First-principles data

Crystal  Functional  Shortest distance across [Å]  Interface dipole [eV]
cubic Si (100) with a trigonal ThCu2P2 (10-11) overlayer, fit 3  r2SCAN+rVV10  2.30  -1.02